Calculated properties

We ran r2SCAN+rVV10 on ordered Ga0.5Al0.5Te (space group P63mc, no. 186) and found that its volume is 30.7 Å³ per atom.
When Ca3Cd7O10H10Cl10 (space group P3m1, no. 156) is calculated with HSE06+D3, the calculated bandgap energy is 4.34 eV.
We ran r²SCAN on Hf2HgLuN2 (space group P63/mmc, no. 194) and found that its volume is 15.4 Å³ per atom.
We ran PBEsol on RhZrSb (space group Pnma, no. 62) (compare: structure) and found that its V_PBEsol is 18.65 Å³ per atom and its E_form at the PBEsol level is -0.868 eV atom⁻¹.
When ordered RbCdBr0.5Cl2.5 (111) (space group Pmc21, no. 26) is calculated with r2SCAN+rVV10, the specific surface energy is 0.36 J/m².
When AuSi7P16O56 (space group P-1, no. 2) is calculated with r²SCAN (remark: the magnetic order is undecided), the highest magnetic moment on any atom is 0.38 μ_B and the μ_0M_s is 0.01 T.
When RuSnAu7Sb7F48 (space group P1, no. 1) is calculated with r2SCAN+rVV10, the bulk elastic modulus is 29 GPa.
When Ca2SrGeS4 (space group P3m1, no. 156) is calculated with r²SCAN, the bulk elastic modulus is 50 GPa.
We ran r²SCAN on a neutral N vacancy defect (Vac_N) in Mg3AsN (space group P63/mmc, no. 194) (N-rich) and found that its E_form is 3.78 eV.
We ran r²SCAN on Hg2Ag3Sc (101) (space group C2/m, no. 12) and found that its specific surface energy is 0.97 J/m².
We ran r²SCAN on Pb2Mg31Zr15O64 (space group Pm) and found that its volume is 13.1 Å³ per atom.
When Co3Fe3BaK (space group Amm2, no. 38) is calculated with r²SCAN, the calculated bandgap energy is 0.00 eV.